- ordered Hf1.5Zr2.5C2SO [Pm]: MACE-MPA-0 (machine-learned potential) average volume per atom 14 Å³ per atom